First-principles data

cubic MnCrV2 in F-43m | r²SCAN | electrons per atom (filled shells, V 3d): 4.0 | band centre from the Fermi level (filled shells, V 3d): -1.26 eV | electrons per atom (filled shells, Cr 3d): 5.1 | band centre from the Fermi level (filled shells, Cr 3d): -1.89 eV | electrons per atom (filled shells, Mn 3d): 5.7 | band centre from the Fermi level (filled shells, Mn 3d): -2.36 eV